Simulation summary

When the (110) surface of CuBS2 (Cmc21) is calculated with r2SCAN+rVV10, the surface energy is 0.28 J/m².